Calculated properties

We ran r2SCAN+D3(BJ) on F (elemental fluorine) (R-3m, #166) (P = 4.5 GPa) (remark: doubtful) and found that its ΔV/V0 is -22.45 %.
When Co2HfSi2 (I4/mmm) (at 4 GPa) is calculated with GGA-PBEsol, the ΔV/V0 is -1.842 %.
When CaLa2Ir (R3m) (at 2 GPa) is calculated with r²SCAN, the ΔV/V0 is -7.620 %.
We ran r²SCAN on AlB2N3 (P3m1, #156) (P = 4.5 GPa) and found that its ΔV/V0 is -1.478 %.
When β-TiBr3 (P63/mcm) (at 3 GPa) is calculated with r2SCAN+D3(BJ), the ΔV/V0 is -11.62 %.
When ZnBeS2 (P-4m2, #115) (P = 1.5 GPa) is calculated with GGA-PBEsol, the ΔV/V0 is -1.626 %.
We ran HSE06+D3 on GaPSe4 (P-42c) (at 1.5 GPa) and found that its ΔV/V0 is -8.931 %.
When Te (P3121) (at 0.5 GPa) is calculated with r²SCAN, the ΔV/V0 is -3.312 %.
When InGaAl2Sb4 (P-4m2) (at 2 GPa) is calculated with r²SCAN, the ΔV/V0 is -3.475 %.
When Sc2Ag3 (I4/mmm) (at 5 GPa) is calculated with r²SCAN, the ΔV/V0 is -4.679 %.
When beta-krypton(II) fluoride (P = 0.5 GPa) is calculated with r2SCAN+rVV10, the ΔV/V0 is -2.674 %.
When AgAlS2 (P-4m2) (at 0.5 GPa) is calculated with r²SCAN, the ΔV/V0 is -0.691 %.
We ran r²SCAN on Al5N2PAs2 (R3m, #160) (P = 2 GPa) and found that its ΔV/V0 is -1.884 %.
When InBNP (R3m, #160) (P = 10 GPa) is calculated with r²SCAN, the ΔV/V0 is -6.201 %.
We ran HSE on Sn3NO4F3 (R3, #146) (P = 10 GPa) (remark: doubtful: two programs disagree under PBEsol) and found that its ΔV/V0 is -28.16 %.
We ran r²SCAN on Bi2FeBa3O9 (P-3m1, #164) (P = 3 GPa) and found that its ΔV/V0 is -2.148 %.
When ZrS2 (zirconium disulphide) (R-3m, #166) (P = 0.5 GPa) is calculated with r2SCAN+D3(BJ), the ΔV/V0 is -1.572 %.
When L10 FePt (P4/mmm) (at 3 GPa) is calculated with r²SCAN, the ΔV/V0 is -1.307 %.
When reidite (ZrSiO4) (I41/a) (at 15 GPa) is calculated with r²SCAN, the ΔV/V0 is -5.277 %.
We ran r²SCAN on HfZrN2O (I4mm) (at 12 GPa) and found that its ΔV/V0 is -6.383 %.
When MgGeAs2 (magnesium germanium diarsenide) (I-42d, #122) (P = 1.5 GPa) is calculated with HSE, the ΔV/V0 is -2.362 %.
We ran r²SCAN on chalcopyrite BeSiN2 (I-42d) (at 2.5 GPa) and found that its ΔV/V0 is -1.033 %.
We ran r²SCAN on ilmenite-type zinc metasilicate (P = 10 GPa) and found that its ΔV/V0 is -4.146 %.
When h-boron nitride (P = 4 GPa) is calculated with r2SCAN+rVV10, the ΔV/V0 is -7.116 %.
When VTlK2Se4 (I-42m, #121) (P = 1 GPa) is calculated with r²SCAN, the ΔV/V0 is -4.569 %.
When ordered MgSe0.5Te0.5 (I-42d, #122) (P = 4.5 GPa) is calculated with r²SCAN, the ΔV/V0 is -8.273 %.
When ordered AlP0.5As0.5 (P3m1, #156) (P = 2 GPa) is calculated with r²SCAN, the ΔV/V0 is -2.265 %.
When NiCo2SiGe (P-6m2) (at 6 GPa) is calculated with r²SCAN, the ΔV/V0 is -2.746 %.
We ran GGA-PBEsol on Cd2Rb2F4BrCl (I4mm, #107) (P = 2 GPa) and found that its ΔV/V0 is -10.70 %.
We ran r²SCAN on Sc2PBi (P63/mmc) (at 0.5 GPa) and found that its ΔV/V0 is -0.622 %.
When 6H-ZnS (P63mc) (at 3 GPa) is calculated with r²SCAN, the ΔV/V0 is -3.473 %.
When CoRuTa (P6_3/mmc, #194) (P = 3 GPa) is calculated with r²SCAN, the ΔV/V0 is -1.048 %.